Task: estimate the r2SCAN result for orthorhombic Ru2CaO6 (Pnma) (600 K).
Answer: wavenumber below which vibrational modes carry 50% of the heat current 81 cm-1 and wavenumber below which vibrational modes carry 90% of the heat current 241 cm-1

Q: What does r2SCAN give for MgNb2O6 (Pbcn) (at 600 K)?
A: The wavenumber below which vibrational modes carry 50% of the heat current is 76 cm-1 and the wavenumber below which vibrational modes carry 90% of the heat current is 258 cm-1.

Q: What does r2SCAN give for Na2Dy2B2TeO10 (P21/c) (at 600 K)?
A: The wavenumber below which vibrational modes carry 50% of the heat current is 55 cm-1 and the wavenumber below which vibrational modes carry 90% of the heat current is 316 cm-1.

Task: estimate the r2SCAN result for inverse spinel copper(II) gallate (Imma) (300 K).
Answer: wavenumber below which vibrational modes carry 50% of the heat current 72 cm-1 and wavenumber below which vibrational modes carry 90% of the heat current 187 cm-1

Q: What does r2SCAN+U+rVV10 give for CdCl2-type nickel iodide (R-3m) (300 K)?
A: The wavenumber below which vibrational modes carry 50% of the heat current is 56 cm-1 and the wavenumber below which vibrational modes carry 90% of the heat current is 94 cm-1.

Q: What does r2SCAN+rVV10 give for CuInTe2 (Pmn21) (at 300 K)?
A: The wavenumber below which vibrational modes carry 50% of the heat current is 27 cm-1 and the wavenumber below which vibrational modes carry 90% of the heat current is 64 cm-1.

Task: estimate the r2SCAN result for monoclinic BiY3O3 (C2/m) (300 K).
Answer: wavenumber below which vibrational modes carry 50% of the heat current 45 cm-1 and wavenumber below which vibrational modes carry 90% of the heat current 196 cm-1

Task: estimate the r2SCAN result for genthelvite (Be3Zn4Si3O12S) (300 K).
Answer: wavenumber below which vibrational modes carry 50% of the heat current 57 cm-1 and wavenumber below which vibrational modes carry 90% of the heat current 104 cm-1